r2SCAN+rVV10 run on Rb3CaCe2Se6 in C2/m, monoclinic finished: minimum cerium–selenium bond distance d_min = 2.92 angstrom, minimum calcium–selenium bond distance d_min = 2.99 angstrom, minimum rubidium–selenium bond distance d_min = 3.40 angstrom
r²SCAN run on Y2ScCuAl3Ge2 in Amm2, orthorhombic finished: minimum copper–aluminum bond distance d_min = 2.57 angstrom, minimum aluminum–germanium bond distance d_min = 2.67 angstrom, minimum scandium–copper bond distance d_min = 2.69 angstrom, minimum yttrium–copper bond distance d_min = 2.84 angstrom
r²SCAN run on Y2Ir3AuGa4 in P-4m2 finished: minimum iridium–gallium bond distance d_min = 2.45 angstrom, minimum gold–gallium bond distance d_min = 2.53 angstrom, minimum yttrium–iridium bond distance d_min = 3.10 angstrom
r2SCAN+U run on Zn2Mn(PO4)2 in P21/c finished: minimum phosphorus–oxygen bond distance d_min = 1.52 angstrom, minimum zinc–oxygen bond distance d_min = 1.93 angstrom, minimum manganese–oxygen bond distance d_min = 2.09 angstrom